[LDA (VWN)] (110) Ta2MoGa surface [P4/mmm], 9.4 Å thick film: calculated energy gap = 0.00 eV
[HSEsol+SOC] Cd2Zn3S3Se2 [Imm2], (100) surface, 4.0 Å film: calculated energy gap = 3.17 eV
[DFT-LDA] (110) Mn2ZnGa surface [Fm-3m], 8.3 Å thick film: calculated energy gap = 0.00 eV
[hybrid DFT (HSE06)] (10-10) Ti3MoAl2 surface [P-3m1], 7.7 Å thick film: calculated energy gap = 0.00 eV